First-principles data

Formula	System	Method	Remark	non-dissociative adsorption energy (negative if bound) [eV]
amorphous SiO2 with 4.1 OH/nm²	isopropoxodimethylaluminium adsorbed on a full inhibitor layer of bis(dimethylamino)dimethylsilane (bound by SiMe2(NMe2)2 + H* → SiC4H12N* + C2H7N; 2.1 per nm²), less one molecule per cell,, lateral cell area: 1.45 nm²	rev-vdW-DF2//r²SCAN+rVV10	not checked against measurements; one patch of a glass that a learned potential made; the reference layer relaxed to a lower form; the slab has a lower form	-1.41